First-principles data

- antifluorite Rb2S (Fm-3m): PBE0 theoretical Eg (direct) 4.246 eV